Task: estimate the DD-PBE0 on HSE06 geometries result for B on the Ga site neighboring a Ga vacancy in zinc-blende gallium arsenide (charge state -1, S = 1, approximately Cs symmetry).
Answer: total spin-up minus spin-down population of the As atoms 1.69 electrons, total spin-up minus spin-down population of the B atoms 0.01 electrons and total spin-up minus spin-down population of the Ga atoms 0.30 electrons